DFT results

Au(001)/LaGaO3(010) (orthorhombic perovskite type) stack / r²SCAN+rVV10 / interfacial distance 1.95 Å
NiAl(110) on KCl(001) (rock salt structure) / r²SCAN+rVV10 / interfacial distance 3.41 Å
Sb(0001)/NaCl(001) (rock salt type) stack / r²SCAN+rVV10 / interfacial distance 3.28 Å
La(111)/KBr(110) (rock salt type) stack / r²SCAN+rVV10 / interfacial distance 3.20 Å
monolayer GeSe in contact with TiN(110) / r²SCAN+rVV10 (remark: the sheet didn't stay whole) / interlayer distance 2.00 Å
Bi(0001) on Sr-ended SrMoO3(001) (cubic perovskite structure) / r²SCAN+rVV10 / interfacial distance 3.21 Å
Ca(001)/Sc-terminated ScB2(0001) (aluminium diboride type) stack / r²SCAN+rVV10 / interfacial distance 3.10 Å
monolayer SnS on Sc(0001) / r²SCAN+rVV10 (remark: the sheet didn't stay whole) / interlayer distance 1.652 Å